DFT results

DFT-PBEsol gives a neutral Si vacancy (next to 4 Si) in cubic ordered Si<sub>0.625</sub>Ge<sub>0.375</sub> (P-43m) (32-atom cell) (remark: doubtful: the moment doesn't fit the electron count, so bands are partly filled on this k-mesh) a total spin moment m<sub>s</sub> of the cell of 0.667 μ_B and a largest atomic spin magnetic moment of 0.038 μ_B. DFT-PBE gives Y replacing Ba (5-fold site) in tetragonal Ba<sub>2</sub>S<sub>3</sub> (I4<sub>1</sub>md) (25% Y) (remark: doubtful) a total spin moment m<sub>s</sub> of the cell of 0.500 μ_B and a largest atomic spin magnetic moment of 0.149 μ_B.